DFT results

Task: estimate the PET-OMAD-S+D3(BJ) (machine-learned potential) result for GaIn3S4 (Cm, no. 8) (remark: without LO-TO splitting).
Answer: top zone-centre optical mode 336 cm⁻¹

Q: What does DFT-LDA give for Ag3Hg (Pm-3m, no. 221)?
A: The average DOS within approximately ±0.2 eV of the Fermi level is 0.256 states/eV per atom and the mean Fermi velocity ⟨vF⟩ is 12.55 10⁵ m/s.